Calculated properties

α-cristobalite SiO2(101) with 4.9 single silanols per nm², band of the antisymmetric Hf-O stretch of O bonded to two Hf (mixed with the motion of the slab's own bonds; one mode per cell) at the reacting site after the step Hf-O-H* + HfCl4 → Hf-O-HfCl3* + HCl (earlier: HfCl4 binds at O-H and loses Cl as HCl, then H2O replaces the grafted group's Cl with OH, releasing HCl (three times)), 1.6 nm² cell by r2SCAN+rVV10 (remark: not checked against measurements; the product may have lower forms; less sure, as it couples to atoms that were held) -> IIR per cell (E ⊥ surface) 37 km/mol